With r²SCAN, we obtain for an O atom (bonded to 2 In, 1 Ga and 1 Zn; 3.91 Å from the defect) at an O vacancy holding one H (charge -1; as H on metal; the missing O was bonded to 2 Ga and 2 Zn; nearest metals Ga at 1.8 Å, Zn at 2.5 Å, Ga at 2.9 Å, In at 3.3 Å and Zn at 3.5 Å) in InGaZnO₄ in a low-density amorphous state at 5.24 g/cm³ (remark: not checked against measurements; a learned potential made the glass; it may ionize in a larger cell; metals trap two of the electrons, and in HSE06 such forms are almost never as stable as charge +1; includes a lasting rearrangement of the glass; without the cell's charged background, about 0.2 eV higher per unit of positive charge; with the core hole its sign may differ) an initial-state chemical shift of the O 1s binding energy from its mean in the defect-free film of 0.61 eV and an initial-state chemical shift of the O 1s XPS binding energy from the same atom's defect-free value of -0.18 eV.